Computed values

BeCdSe2 (space group Pmc2_1) | DFT-PBEsol (remark: without LO-TO splitting) | highest-frequency Γ mode without LO–TO splitting 519 cm^-1
Li3Sr3P2Sb (space group P-62m) | PET-OMAD-S (machine-learned potential) | modulus of rigidity (Hill average) 30.39 GPa | Young's modulus (Voigt–Reuss–Hill average) 72.90 GPa | elastic tensor component C11 68.13 GPa | elastic tensor component C12 20.34 GPa | elastic tensor component C13 23.72 GPa | elastic tensor component C33 97.82 GPa